Computed values

Crystal  Symmetry  Method  Remark  ΔH_mix relative to WMoSeTe3 (Pm) and ZrMoSeTe3 (Pm) [meV/atom]
ZrWMo2Se2Te6  Pm  PET-OMat-S (machine-learned potential)  doubtful: it includes the strain energy of another functional's geometry  9.392